Computed values

## non-crystalline In–Ga–Zn oxide with [In]:[Ga]:[Zn] = 2:1:2, O atom (bonded to 2 In, 1 Ga and 1 Zn; 3.39 Å from the defect) at an O vacancy holding one H (charge -1; as H on metal; the missing O was bonded to 1 In, 1 Ga and 2 Zn; nearest metals Ga at 1.5 Å, In at 1.9 Å, Zn at 2.2 Å, In at 3.0 Å and In at 3.6 Å)
r²SCAN results
remark: not checked against measurements; a learned potential made the glass; metals trap two of the electrons, and in HSE06 such forms are almost never as stable as charge +1; without the cell's charged background, about 0.2 eV higher per unit of positive charge; with the core hole its sign may differ
O 1s XPS binding energy shift (initial-state approximation) referenced to the mean of all O sites in the defect-free film: 0.24 eV
initial-state O 1s core-level binding energy shift relative to the same atom in the defect-free structure: 0.29 eV

## gaseous PbF4, name: lead tetrafluoride
binary-encounter-Bethe (BEB) theory on Hartree-Fock orbitals with an ωB97M-V threshold results
remark: not checked against measurements; too low, as an outer core shell is left out
maximum total EI cross section: 6.74 Å²
electron energy E$_{max}$ at peak ionization cross section: 115 eV